According to HSE06, complex of one oxygen vacancy and 2 fluorine atoms near the a-HfO<sub>2</sub>/a-In<sub>3</sub>GaZn<sub>2</sub>O<sub>8</sub> interface (z = 6.4 Å into amorphous In<sub>3</sub>GaZn<sub>2</sub>O<sub>8</sub>, with z = 0 at interface 1) (remark: one site in one model; a lower structure may be missing; not checked against measurements) has a binding energy (positive if bound) relative to 2 separate atoms of interstitial F 5.4 Å into the amorphous In3GaZn2O8 (Fermi level at the VBM of amorphous In3GaZn2O8) of 1.64 eV and a binding energy (positive if bound) relative to 2 separate atoms of interstitial F 5.4 Å into the amorphous In3GaZn2O8 (Fermi level at mid-gap of amorphous In3GaZn2O8) of 1.64 eV.